At the DFT-r2SCAN level, monoclinic ordered Hf₀.₅Zr₀.₅SSe (Cm, No. 8) shows a harmonic mean of the directional hole effective masses of 0.336 m0.
At the HSE06@PBE level, trigonal YLuO₃(112̄0) (P3m1, No. 156) (t_film = 7.3 Å) shows an electron affinity of 1.51 eV.